Simulation summary

rhombohedral Cd$_{2}$SeTe in R-3m by GGA-PBE -> mean atomic volume 26.4 A^3/atom
tetragonal YGeSbTe$_{4}$ in I-4m2 by SevenNet-0 (machine-learned potential) -> E$_{f}$ -0.49 eV/atom